DFT results

With DFT-LDA, we obtain for muriate of potash a bulk modulus of 25 GPa. In the lab, KCl (Fm-3m) shows a bulk modulus of 18.2 GPa (298 K).

Calculations on Zr4Nb2N3 in #12 with MACE-MPA-0 (machine-learned potential) yield a bulk modulus of 202 GPa.

Calculations on cubic Ag2O in Pn-3m with DFT (PBE) yield a bulk modulus of 72 GPa.

With DFT-LDA, we obtain for antifluorite dimagnesium silicide a bulk modulus of 60 GPa. In the lab, it shows a bulk modulus of 57 GPa.

With Stillinger-Weber (force field), we obtain for Zn2HgS3 in #156 a bulk modulus of 85 GPa.

Calculations on HfNbO4 in R-3m with SevenNet-l3i5 (machine-learned potential) yield a bulk modulus of 245 GPa.

Calculations on Ta2VSi6 in C222 with MACE-MPA-0 (machine-learned potential) yield a bulk modulus of 227 GPa.

With PET-OMat-S (machine-learned potential), we obtain for ReMoO6 in #123 a bulk modulus of 213 GPa.

Calculations on Al4P2AsSb in Pm with PET-OMat-S+D3(BJ) (machine-learned potential) yield a bulk modulus of 72 GPa.

Calculations on CuAu-ordered GaP0.5As0.5 with DFT (PBE) yield a bulk modulus of 69 GPa.

Calculations on In2CuSn in #123 with PET-OMat-S (machine-learned potential) yield a bulk modulus of 50 GPa.

Calculations on CoAu2Cu in #12 with EAM (force field) yield a bulk modulus of 154 GPa.